Calculations on WMo3Te8 (space group Imm2) (+2% biaxial strain in the (010) plane) with rev-vdW-DF2 yield an average volume per atom of 26 Å3/atom.